V2Co3Pt (space group C2); PBEsol; mass density 11.15 g/cc; mean nearest-neighbor separation 2.512 Å; cell parameter a 4.391 Å; length of lattice vector b 7.768 Å; c 4.373 Å; ∠(a, c) of the conventional cell 108.9 degrees
CsRb2CoO4 (space group I-4m2); HSE06; mass density 4.204 g/cc; mean nearest-neighbor separation 2.218 Å; cell parameter a 6.478 Å; c 8.036 Å; Co-site bond length averaged over the 4 nearest neighbours 1.743 Å
ReTiV$_{2}$S$_{8}$ (space group #38); r2SCAN+D3(BJ); mass density 4.671 g/cc; mean nearest-neighbor separation 2.352 Å; cell parameter a 12.06 Å; length of lattice vector b 6.344 Å; c 11.02 Å
PbSnSeTe (space group P3m1); r2SCAN+rVV10; mass density 5.968 g/cc; mean nearest-neighbor separation 2.864 Å; cell parameter a 4.095 Å; c 20.40 Å; Pb-site bond length averaged over the 4 nearest neighbours 3.154 Å